Computed values

hexagonal lanthanum rhenium iodide La2Re2I (space group #194); r²SCAN+rVV10; volume 28.5 Å³/atom
monoclinic Li7Cr2O6F3 (space group #12); r²SCAN+U; volume 8.2 Å³/atom
antifluorite Rb2Te (space group #225); r²SCAN+rVV10; volume 50.7 Å³/atom
LiTi3In2 (space group P4/mmm); r2SCAN; volume 18.7 Å³/atom